## dimerized silicon (100)-(2×1) with one Si–H bond per dimer atom, reaction Si-H* + Si2H6 → Si-SiH3* + SiH4 (ligand exchange on a hydrogen-ended surface), computational cell spanning 1.18 nm^2
transition-state theory on HSE06-D3(BJ)//r2SCAN+rVV10 with a ωB97M-V cluster correction results
remark: not checked against measurements
log10 k for the surface reaction of the adsorbed reactant (k in s⁻¹, 300 °C): -9.8
log10 k for the surface reaction of the adsorbed reactant (k in s⁻¹, 400 °C): -6.5